Computed values

TASK gives interstitial O near the interface of amorphous ZrO2 on amorphous Al2O3 (5.1 Å into the amorphous Al2O3 from interface 2, bonded to 2 O at charge +2, bonded to 3 Al at charge -2) (remark: one site in one model; one charge is only metastable; the glass itself may hold the carrier; the defect moves or rebonds away from this site; its depth differs with its charge; the same calculation in HSE06 missed its lab check) an E(+1/0) − E_V, with E_V of amorphous ZrO2 of 0.33 eV.
TASK gives an O vacancy with added H near the interface of amorphous ZrO2 on amorphous SiO2 (0.3 Å into the amorphous ZrO2 from interface 1) (remark: one site in one model; a metastable level in HSE06; the glass itself may hold the carrier; the passivant doesn't stay bonded at the defect; includes a wider rearrangement of the stack; the same calculation in HSE06 missed its lab check) an E(+3/+2) − E_V, with E_V of amorphous ZrO2 of 4.16 eV.